{"compound": "sodium indium gallium chloride (NaIn2GaCl4)", "space_group": "P2/m", "method": "GGA-PBEsol", "bulk elastic modulus [GPa]": 24}